Crystal, Space group, Method, "ε″ (interband, 3 eV)", "ε″ (interband, 5 eV)"
Ba2Pd6InSn, "C2/m, No. 12", r2SCAN meta-GGA, 8.9, 3.8